Computed values

At the HSE06+D3(BJ) level, In9AlGa2As12 [Cm] (remark: doubtful: it includes the strain energy of another functional's geometry) shows a formation energy referenced to the R3m phases of In3AlAs4 and In3GaAs4 of 0.524 meV atom⁻¹.